{"formula": "PdMn", "sg": "No. 123", "xc": "DFT (r2SCAN)", "net spin moment [μ_B/atom]": 0.00}